First-principles data

cubic BaCaMgMoO₆ (#216) by r2SCAN (remark: doubtful: the cell and its end members may not have kept one structure) -> Ba₂MgMoO₆–Ca₂MgMoO₆ mixing energy (Fm-3m endmembers as reference) 19.41 meV atom⁻¹